formula; space group; system; functional; remark; result
diamond cubic silicon; Fd-3m; gold-tin pair (Au_Si–Sn_Si), total magnetic moment 1 μB for q = 0 and 0 μB for q = -1; DD-r2SCAN; "from an extrapolated curve; such barriers missed their lab check, and real ones can be far lower"; "classical activation energy for electron capture at charge 0, from the CC diagram 0.13 eV; ΔEb for hole capture, q = -1 (classical, from potential energy curves along the configuration coordinate) 0.81 eV"
4H-SiC; P63mc; N on C's site next to O on C's site, on the hexagonal site of C and the hexagonal site of C, net spin 0 μB at charge +3 and 1 μB at charge +2; DD-r2SCAN; "the pair isn't bound at some charges; one vibration describes it poorly; such barriers missed their lab check, and real ones can be far lower"; ΔEb for hole capture, q = +2 (classical, from potential energy curves along the configuration coordinate) 0.19 eV